Calculated properties

| Crystal | Space group | Theory | Result |
|---|---|---|---|
| SnHgAg₂TeSe₃ | Cm, #8 | HSE06 | volume 29.7 Å³ per atom |
| ZrGd₂O₅ | P2₁/c, #14 | HSE06, on the structure from r2SCAN+U, of the electrons alone, at long wavelengths | refractive index 2.026; birefringence 0.074 |